Computed values

* the gas-phase protolysis RuF5 + HCl → RuClF4 + HF: ωB97M-V//ωB97X-D3(BJ) (remark: this method missed its lab check on transition metals' reaction enthalpies) reaction enthalpy at 298 K -58.0 kJ/mol, Gibbs energy of reaction at 100 °C and 1 bar -56.3 kJ/mol, Gibbs energy of reaction at 200 °C and 1 bar -55.9 kJ/mol, Gibbs energy of reaction at 300 °C and 1 bar -55.6 kJ/mol, Gibbs energy of reaction at 400 °C and 1 bar -55.3 kJ/mol
* the gas-phase protolysis Al(CH3)2Cl + CH3SH → Al(CH3S)(CH3)2 + HCl: PW6B95-D3(BJ)//ωB97X-D3(BJ) reaction enthalpy at 298 K 60.6 kJ/mol
* gas-phase oxidative addition Mo(CH2CHCH2)Cp(CO) + HI → MoH(CH2CHCH2)CpI(CO): ωB97M-V//ωB97X-D3(BJ) (remark: this method missed its lab check on transition metals' reaction enthalpies; the path may end in a higher isomer of the product) reaction enthalpy at 298 K -153.4 kJ/mol, Gibbs energy of reaction at 100 °C and 1 bar -93.9 kJ/mol, Gibbs energy of reaction at 200 °C and 1 bar -77.6 kJ/mol, Gibbs energy of reaction at 300 °C and 1 bar -61.3 kJ/mol, Gibbs energy of reaction at 400 °C and 1 bar -45.0 kJ/mol
* gas-phase oxidative addition Rh(acac)(cod) + CH4 → RhH(acac)(CH3)(cod), acac: acetylacetonate, cod: 1,5-cyclooctadiene: ωB97M-V//ωB97X-D3(BJ) (remark: this method missed its lab check on transition metals' reaction enthalpies; a species has a lower, rearranged form) reaction enthalpy at 298 K 107.4 kJ/mol, Gibbs energy of reaction at 100 °C and 1 bar 158.1 kJ/mol, Gibbs energy of reaction at 200 °C and 1 bar 171.8 kJ/mol, Gibbs energy of reaction at 300 °C and 1 bar 185.3 kJ/mol, Gibbs energy of reaction at 400 °C and 1 bar 198.6 kJ/mol
* gas-phase conversion of Ti(CH$_3$O)$_2$F$_2$ to Ti(CH$_3$O)$_3$F via protonolysis by CH$_3$OH with release of HF: PBE0-D3(BJ)//ωB97X-D3(BJ) (remark: the same calculation in ωB97M-V missed its lab check on transition metals' reaction enthalpies) reaction enthalpy at 298 K 37.0 kJ/mol
* homogeneous gas reaction in which MoO$_2$F$_2$ and SiH$_2$I$_2$ swap ligands to yield MoO$_2$FI and SiH$_2$FI: CCSD(T)//ωB97X-D3(BJ) (remark: not checked against measurements) reaction enthalpy at 298 K -66.3 kJ/mol
* gas-phase conversion of MoI$_4$ to MoClI$_3$ via protonolysis by HCl with release of HI: CCSD(T)//ωB97X-D3(BJ) (remark: the same calculation in ωB97M-V missed its lab check on transition metals' reaction enthalpies) reaction enthalpy at 298 K 17.1 kJ/mol
* gas-phase protolysis Ni(CH2CHCH2)Cp + (CH3)3CNH2 → Ni((CH3)3CNH)Cp + CH3CHCH2: PBE0-D3(BJ)//ωB97X-D3(BJ) (remark: the same calculation in ωB97M-V missed its lab check on transition metals' reaction enthalpies) reaction enthalpy at 298 K 36.7 kJ/mol